DFT results

RbKAuI (space group R3m); r2SCAN+rVV10; formation energy: -0.89 eV/atom
NaAgPuCl5 (space group C2/c); r2SCAN+rVV10; volume: 27.6 Å³/atom
Nb2VCo9 (space group P4/mmm); r²SCAN; log moment slope with log volume: 1.73; hydrostatic bulk modulus: 229 GPa
1T''-niobium ditelluride; r2SCAN+rVV10; elastic constant (C46): 16.2 GPa
V2MnCoIr2Ga2 (space group P-4m2); r²SCAN; interband ε2 (3 eV): 22; interband ε2 (5 eV): 11
Mg5Ni3O8 (space group R-3m); r2SCAN+U; net magnetic moment: 0.00 μB/atom
RbTlUBr6 (space group P-31c); r2SCAN+U; sizes of spin moments (with spin-orbit coupling, U): 1.85 μB; net spin moment (with spin-orbit coupling): 1.90 μB per formula unit
CaSn2Se3 (space group P-3m1); r2SCAN+rVV10; energy above hull: 69 meV/atom; cohesive energy: 3.90 eV/atom; density: 5.29 g/cm³; formation energy with spin-orbit coupling: -1.020 eV/atom
KBiTe2O8 (space group C2/c); r²SCAN; electron mass (at 5° from c): 0.57 m_e; electron mass (along b): 1.1 m_e; electron mass (at 5° from the normal to the bc plane): 1.4 m_e
Ti2VZn (space group P4/mmm); r²SCAN; Curie temperature: 739 K; mean field temperature: 879 K; Curie Weiss temperature: 879 K; magnon bandwidth: 338 meV
SmMn4Co8 (space group I4/mmm); r²SCAN; shear modulus: 62.4 GPa; Young's modulus: 161 GPa; Poisson ratio: 0.29; density: 8.11 g/cm³; hydrostatic bulk modulus: 126 GPa; universal anisotropy index: 0.25
Zr2Pt9Bi (space group P4/mmm); r²SCAN; states at the Fermi level per eV per atom of its element (Zr 4d): 0.26; states at the Fermi level per eV per atom of its element (Pt 5d): 0.21; states at the Fermi level per eV per atom of its element (Bi 6s): 0.095; states at the Fermi level per eV per atom of its element (Bi 6p): 0.76